| crystal | case | functional | remark | minimum bond distance r_min(N–Si) [Å] | longest N–Si bond [Å] |
|---|---|---|---|---|---|
| clean β-Si3N4(10-10) surface | surface N atom (bonded to 4 Si; 1.9 Å below the adsorbate-free surface's top heavy atom) beside intact adsorbed aniline, coverage 0.76 per nm² | r²SCAN+rVV10 | at best metastable, as a reacted form is lower; a bond of the surface opens | 1.85 | 2.06 |